Simulation summary

According to band alignment (HSE06, as a correction to r2SCAN+rVV10), a (10-10) slab of hexagonal Rb3Rh2I9 in P6_3/mmc, no. 194 (against: TiO2) (remark: about 0.3 eV more on a face of like energy) has a HSE06 hole injection barrier from rutile TiO2 of -2.61 eV and a lowest energy barrier for charge injection from rutile-phase TiO2 with the HSE06 hybrid functional of -2.61 eV.